First-principles data

DFT-r2SCAN gives Cu9GaAl2 (P4/mmm) a shear modulus of 45.5 GPa, an E-modulus of 124 GPa, a Poisson's ratio (μ) of 0.36, a density of 7.96 g/cm³, a bulk modulus of 150 GPa and an elastic anisotropy (universal index) of 6.1. r2SCAN+rVV10 shifted to the HSE06 gap gives K2Ce2NpS6 (C2/m) an index of refraction at 589 nm for light polarized perpendicular to the ab-plane of 1.97, a refractive index n along [100] at λ = 589 nm of 2.58 and a refractive index n along [010] at λ = 589 nm of 2.58.